When HoPt4In [F-43m] is calculated with r²SCAN, the ħω_p (intraband, unscreened) is 3.75 eV, the position of the lowest plasmon resonance is 13.15 eV, the percentage of solar radiation absorbed by an opaque slab is 42 %, the light transmittance τv of a 10 nm layer is 15 % and the mean imaginary part of the interband dielectric function from 800 to 2500 nm is 37.
When V6PdGa [Pm-3] is calculated with r²SCAN, the principal component of the electric field gradient at the vanadium site is -1.63 ×10²¹ V/m², the EFG asymmetry parameter η at the V site is 0.13, the magnitude of CQ(V) is 2.04 MHz, the highest ν_NQR(V) is 0.437 MHz, the principal component of the electric field gradient at the palladium site is 0.80 ×10²¹ V/m² and the EFG asymmetry parameter η at the Pd site is 0.00.
We ran r2SCAN+U on SrYFe2O6 [Pmn2_1] and found that its mean atoms-in-molecules (AIM) basin volume for Sr is 14.7 Å^3, its mean atoms-in-molecules (AIM) basin volume for Y is 12.4 Å^3, its mean atoms-in-molecules (AIM) basin volume for Fe is 7.1 Å^3 and its mean atoms-in-molecules (AIM) basin volume for O is 12.1 Å^3.
We ran r²SCAN on In13Sn3 [Amm2] and found that its tin 5p occupation number per atom is 2.3 and its normalized first moment of the occupied Sn 5p projected density of states about EF is -2.94 eV.
When Ac6ZnSi2S14 [P3] is calculated with r2SCAN+rVV10, the formation enthalpy is -2.02 eV/atom.
We ran r2SCAN+U+rVV10 on CsAg2MnCl6 [P-1] and found that its net spin moment is 0.00 μB per atom.
We ran r2SCAN+rVV10 on La4BiSe3 [I4/mmm] and found that its spectral extent of optical hyperbolicity is 0.00 eV and its mean imaginary part of the interband dielectric function from 800 to 2500 nm is 3.0.
When La2CoAuN [P4/mmm] is calculated with r²SCAN, the C11 is 164 GPa, the C12 is 61.7 GPa, the C13 is 57.8 GPa, the C33 is 239 GPa, the C44 is 29.6 GPa and the C66 is 36.0 GPa.